DFT results

compound & symmetry & case & method & work function [eV] \\
\hline
Ba$_{3}$Al$_{2}$Sn$_{2}$(001) slab & Immm & Ba-terminated, with Sn beneath & r2SCAN & 1.76 \\
Cu10Sn3 & P63/m & (10-10) surface, ending in Cu2Sn over 2 Cu & r2SCAN & 4.63 \\
Y$_{6}$Pt$_{13}$Al$_{4}$(110) slab & Im$\bar{3}$m & Y$_{2}$Pt$_{3}$Al$_{2}$-terminated, with 2 Y beneath & r2SCAN & 4.20 \\
L12 ScPt$_{3}$(100) slab & - & terminated by 2 Pt, with ScPt beneath & r2SCAN & 5.11 \\
ThPtIn(0001) slab & P$\bar{6}$2m & Th$_{3}$Pt-terminated, with Pt$_{2}$In$_{3}$ beneath & r2SCAN & 3.27 \\
Pu3Co & Cmcm & (021) surface, ending in Pu over PuCo & r2SCAN & 2.94 \\
Sc4Ir7Ge6 & Im-3m & (110) surface, ending in 2 Ir over 2 Ge & r2SCAN & 4.94 \\
BaRuRhGe$_{2}$(101) slab & I$\bar{4}$m2 & terminated by half a layer of Ba, with Rh beneath & r2SCAN & 2.55 \\